Simulation summary

Task: estimate the GGA-PBEsol result for CsF6KPd [F-43m].
Answer: enthalpy of formation -2.12 eV atom⁻¹

Task: estimate the revPBE result for CaFCl [P63/mmc] (remark: doubtful: it includes the strain energy of another functional's geometry).
Answer: enthalpy of formation -2.98 eV atom⁻¹

As measured, Cs2SiF6 (Fm-3m) has a formation enthalpy of -2801 kJ/mol (298 K).
Q: What does AM05 give for cesium hexafluorosilicate (Cs2SiF6) [Fm-3m] (remark: doubtful: it includes the strain energy of another functional's geometry)?
A: The enthalpy of formation is -3.15 eV atom⁻¹.

Q: What does GGA-PBE give for ordered Cd0.5Zn0.5Te [R3m]?
A: The enthalpy of formation is -0.44 eV atom⁻¹.

In experiments on MoO3 (Pnma), the formation enthalpy is -180 kcal/mol, or -1.95 eV/atom.
Task: estimate the LDA result for orthorhombic molybdenum trioxide (remark: doubtful: it includes the strain energy of another functional's geometry).
Answer: enthalpy of formation -2.07 eV atom⁻¹

Task: estimate the PBE+D3(BJ) result for Hf3S5Se [Cm].
Answer: enthalpy of formation -1.63 eV atom⁻¹

Q: What does GGA-PBEsol give for GaMgN [P4/nmm]?
A: The enthalpy of formation is -0.57 eV atom⁻¹.

Q: What does MACE-MPA-0 (machine-learned potential) give for Lu2AlGaO6 [R3]?
A: The enthalpy of formation is -3.16 eV atom⁻¹.

Task: estimate the GGA-PBEsol result for Nb5O15Ta [P1].
Answer: enthalpy of formation -2.70 eV atom⁻¹

Task: estimate the LDA result for AlNbO4 [Cmmm].
Answer: enthalpy of formation -3.16 eV atom⁻¹

Task: estimate the PET-OMat-S (machine-learned potential) result for Ga3Ti [Pm-3m].
Answer: enthalpy of formation -0.32 eV atom⁻¹

Task: estimate the GGA-PBEsol result for GeSiTi [C2/c] (remark: doubtful: it includes the strain energy of another functional's geometry).
Answer: enthalpy of formation -0.57 eV atom⁻¹

In the lab, Al4La (β') shows a formation enthalpy of -176 kJ/mol.
Q: What does GGA-PBE give for Al4La [I4/mmm]?
A: The enthalpy of formation is -0.36 eV atom⁻¹.

Experimentally, CdSO4 (Pmn21) has a formation enthalpy of -926.17 kJ/mol (298 K).
Task: estimate the MACE-MPA-0 (machine-learned potential) result for alpha-CdSO4 [Pmn21].
Answer: enthalpy of formation -1.54 eV atom⁻¹

Task: estimate the GGA-PBEsol result for AsO8PSc2 [I-4m2].
Answer: enthalpy of formation -2.66 eV atom⁻¹

Q: What does MACE-MPA-0 (machine-learned potential) give for a sheet of AlPN2 [C2/m] (1 layer) (remark: doubtful: it includes the strain energy of another functional's geometry)?
A: The enthalpy of formation is -0.47 eV atom⁻¹.

Task: estimate the GGA-PBEsol result for Al2BiO6Sc [R3].
Answer: enthalpy of formation -2.75 eV atom⁻¹

Q: What does GGA-PBE give for GaInO6Sc2 [R3]?
A: The enthalpy of formation is -2.57 eV atom⁻¹.

Q: What does r²SCAN give for NiW [P4/mmm]?
A: The enthalpy of formation is 0.12 eV atom⁻¹.

Q: What does revPBE give for Sr2HfSnO6 [I4/m] (remark: doubtful: it includes the strain energy of another functional's geometry)?
A: The enthalpy of formation is -2.68 eV atom⁻¹.

Q: What does GGA-PBE give for LaPt5 [P6/mmm] (remark: doubtful: it includes the strain energy of another functional's geometry)?
A: The enthalpy of formation is -0.75 eV atom⁻¹.

Measurements on TiO2 (phase not stated) find a formation enthalpy of -944.1 kJ/mol (298 K).
Task: estimate the LDA result for titanium dioxide (TiO2) [I4/mmm].
Answer: enthalpy of formation -3.35 eV atom⁻¹

Q: What does SevenNet-0 (machine-learned potential) give for Co2MoSi2Ti [Pmn21]?
A: The enthalpy of formation is -0.74 eV atom⁻¹.

Task: estimate the GGA-PBEsol result for HfO4Sn [C2/m].
Answer: enthalpy of formation -2.66 eV atom⁻¹